compound  case  functional  remark  result
Ge(111) with 1 ML on-top H (one per top Ge) and 21.7 O/nm² adsorbed  cell area 1.25 nm²  r²SCAN+rVV10  a rebuilt layer, which a real surface needn't reach  ⟨q_Bader⟩ before modification, lifted surface Ge bonded to 4 added O 0.31 e; post-modification mean Bader charge, lifted surface Ge bonded to 4 added O 2.51 e
fluorinated α-Al2O3(0001), with 15.3 bridging F per nm², after adsorbing 4.4 HF per nm²  1.37 nm² cell  r²SCAN+rVV10  a rebuilt layer, which a real surface needn't reach  ⟨q_Bader⟩ before modification, lifted surface O bonded to 2 added H -1.73 e; post-modification mean Bader charge, lifted surface O bonded to 2 added H -1.29 e
3/4-ML F-covered GaN(0001) (ML = one F per top Ga) after uptake of 3.8 HF per nm²  cell area 1.05 nm²  r²SCAN+rVV10  a rebuilt layer, which a real surface needn't reach; the polar slab has an unscreened field  ⟨q_Bader⟩ before modification, lifted surface N bonded to 3 added H -1.67 e; post-modification mean Bader charge, lifted surface N bonded to 3 added H -1.22 e
initially bare Ir(100), after adsorbing 3.4 I per nm²  1.18 nm² cell  r²SCAN+rVV10  -  pre-modification mean Bader charge of surface Ir that becomes bonded to 1 added I -0.06 e; average Bader charge on surface Ir atoms with 1 added I, after surface modification -0.06 e; average initial length of the Ir–Ir back bonds left unbroken by the modification, for surface Ir atoms that bond to 1 added I 2.673 Å; average length of the unbroken Ir–Ir back bonds after surface modification, for surface Ir atoms with 1 added I attached 2.683 Å
hydroxylated monoclinic ZrO2(001) surface bearing 7.5 bridging OH/nm², after 3.7 OH/nm² were substituted by Cl  cell area 1.07 nm²  r²SCAN+rVV10  -  pre-modification mean Bader charge of surface Zr that becomes bonded to 1 added Cl 2.66 e; average Bader charge on surface Zr atoms with 1 added Cl, after surface modification 2.64 e; average initial length of the Zr–O back bonds left unbroken by the modification, for surface Zr atoms that bond to 1 added Cl 2.127 Å; final mean length of surviving Zr–O back bonds at surface Zr coordinated by 1 added Cl 2.123 Å
AlN(0001), with OH on three in four of the top Al atoms and H2O on the rest, after adsorbing 4.0 HCl per nm²  1.00 nm² cell  r²SCAN+rVV10  a rebuilt layer, which a real surface needn't reach; the polar slab has an unscreened field; the starting surface has a lower form  ⟨q_Bader⟩ before modification, lifted surface Al bonded to 1 added Cl 2.52 e; post-modification mean Bader charge, lifted surface Al bonded to 1 added Cl 2.56 e
Br-substituted hydroxylated hexagonal La2O3(0001) (rearranged OH termination, 7.5 OH replaced per nm²)  cell area 1.20 nm²  r²SCAN+rVV10  a rebuilt layer, which a real surface needn't reach  ⟨q_Bader⟩ before modification, lifted surface La bonded to 2 added Br 2.16 e; post-modification mean Bader charge, lifted surface La bonded to 2 added Br 2.16 e; La–O bond length before modification, averaged over the intact back bonds of raised surface La bonded to 2 added Br 2.468 Å; average post-modification La–O bond distance over the unbroken backbonds of lifted surface La coordinated to 2 added Br 2.379 Å
initially bare 4H-SiC(11-20), after adsorbing 11.2 F per nm²  1.07 nm² cell  r²SCAN+rVV10  a rebuilt layer, which a real surface needn't reach  ⟨q_Bader⟩ before modification, lifted surface Si bonded to 3 added F 2.76 e; post-modification mean Bader charge, lifted surface Si bonded to 3 added F 3.28 e